DFT results

monoclinic β-Ga2O3 (C2/m) with 8.33% of the Ga atoms replaced by Bi (3.2×10²¹ cm⁻³), r2SCAN cell dimensions of the dopant-free crystal, periodic neutral dopants on 6-coordinate sites with O ligands, spin-orbit effects excluded by HSE06 on r2SCAN geometries (remark: not checked against measurements) → average energy of the Bi p states in the conduction band above the VB edge 7.38 eV, bottom of the Bi p level in the conduction band (above the valence band edge) 6.71 eV, top of the Bi p-like level in the CB relative to the VBM 8.01 eV, occupancy of the Bi-derived p level in the CB 0.0 %, share on Bi of the Bi p level in the conduction band 32 %
Al(C2H5)3 adsorbed on Al/Ir-terminated IrAl(110) precovered with 9.8 F per nm², 1.02 nm² cell by r2SCAN+rVV10//rev-vdW-DF2 (remark: the same calculation in rev-vdW-DF2 missed its lab check on clean surfaces; the surface itself rearranges; an adsorbed state may be short-lived; it may split as it lands; the layer has a lower arrangement that the search missed; the search may have missed a lower arrangement of the layer; may include a further rebuilding of the surface) → adsorption energy ΔE_ads (exothermic negative) -3.12 eV